freestanding (101)-oriented tetragonal HfO<sub>2</sub> (P42/nmc) thin film with a thickness of 5 cation layers, Miller indices referred to a 3.6 × 3.6 × 5.2 Å cell, 1 HCl adsorbed per 45 Å² surface cell on each side
functional: r²SCAN+rVV10
remark: not checked against measurements
bulk-referenced out-of-plane strain between cation planes 1 and 2 (labeled from the surface, two-face average): -0.3 %
bulk-referenced out-of-plane strain between cation planes 2 and 3 (labeled from the surface, two-face average): 0.1 %

M-phase (P21/c) Hf<sub>0.5</sub>Zr<sub>0.5</sub>O<sub>2</sub> (-101) film with 8 layers of metal ions and vacuum on both sides, clean slab, biaxial strain ε = +3%, Hf planes alternating with Zr planes
functional: r²SCAN+rVV10
remark: this method missed its lab check
bulk-referenced out-of-plane strain between cation planes 1 and 2 (labeled from the surface, two-face average): -12.9 %
bulk-referenced out-of-plane strain between cation planes 2 and 3 (labeled from the surface, two-face average): -5.7 %
bulk-referenced out-of-plane strain between cation planes 3 and 4 (labeled from the surface, two-face average): 1.5 %
bulk-referenced out-of-plane strain between cation planes 4 and 5 (labeled from the surface, two-face average): -4.9 %

unsupported 8-cation-layer (011) slab cleaved from ferroelectric o-ZrO<sub>2</sub> (Pca21), polar c direction, ε<sub>∥</sub> = -1.5% (biaxial), both faces bare, their signs taken from the polarization as cut
functional: r²SCAN+rVV10
remark: this method missed its lab check; the film left that phase as it relaxed, and what it became depends on the search
percentage change from bulk in the separation of cation layers 1 and 2 (labelled from the positively polarised face): -34.8 %
percentage change from bulk in the separation of cation layers 2 and 3 (labelled from the positively polarised face): 37.4 %
percentage change from bulk in the separation of cation layers 3 and 4 (labelled from the positively polarised face): -26.4 %
percentage change from bulk in the separation of cation layers 4 and 5 (labelled from the positively polarised face): 31.6 %
percentage change from bulk in the separation of cation layers 5 and 6 (labelled from the positively polarised face): -26.5 %
percentage change from bulk in the separation of cation layers 6 and 7 (labelled from the positively polarised face): 37.4 %

anatase TiO<sub>2</sub> (112) (bulk I41/amd, free-standing slab, 6 cation layers), HF coverage of 3 per 29 Å² on each side
functional: r²SCAN+rVV10
remark: not checked against measurements
bulk-referenced out-of-plane strain between cation planes 1 and 2 (labeled from the surface, two-face average): 0.1 %
bulk-referenced out-of-plane strain between cation planes 2 and 3 (labeled from the surface, two-face average): 0.4 %
bulk-referenced out-of-plane strain between cation planes 3 and 4 (labeled from the surface, two-face average): 0.1 %